crystal	case	theory	remark	initial-state O 1s core-level shift (CLS) from the mean O binding energy in the defect-free film [eV]	O 1s binding energy shift in the initial-state approximation, relative to the same atom without the defect [eV]
amorphous InGaZnO4 of low density (4.75 g/cm³)	O atom (bonded to 1 In, 1 Ga and 1 Zn; 2.58 Å from the defect) at interstitial H (charge -1; as a hydroxyl; nearest metals Zn at 2.5 Å, In at 2.6 Å, Zn at 2.6 Å, In at 3.0 Å and Zn at 3.0 Å)	DFT (r2SCAN)	not checked against measurements; a learned potential made the glass; it may ionize in a larger cell; metals trap two of the electrons, and in HSE06 such forms are almost never as stable as charge +1; without the cell's charged background, about 0.2 eV higher per unit of positive charge; with the core hole its sign may differ	0.03	-0.08